At the DFT-r2SCAN level, Na2Ca(PO4)F (P21/c) shows a harmonic vibrational heat capacity per unit volume at 298 K calculated with r2SCAN of 2.44 MJ/(m³·K).